Simulation summary

scalar-relativistic r2SCAN gives the isolated neutral Ga–Os diatomic system (lowest state found, positive when the dipole vector (− to +) points toward Os) a dipole moment μ at an interatomic distance of 1.4 Å of -0.04 D, a dipole moment μ at an interatomic distance of 1.5 Å of 0.08 D, a dipole moment μ at an interatomic distance of 1.6 Å of 0.13 D, a dipole moment μ at an interatomic distance of 1.8 Å of 0.11 D, a dipole moment μ at an interatomic distance of 2 Å of 1.40 D and a dipole moment μ at an interatomic distance of 2.2 Å of 0.71 D. PBE0-D3(BJ) gives gaseous HfCl4(PMe3) a total dipole moment of 6.54 D, an E_HOMO of -7.64 eV, a calculated ε_LUMO − ε_HOMO of 5.93 eV, an E_ZPE of 313.1 kJ/mol, a molar entropy under standard conditions of pressure, 298 K of 526 J/(mol K) and a wavenumber of the strongest IR-active mode in the harmonic approximation of 363 1/cm.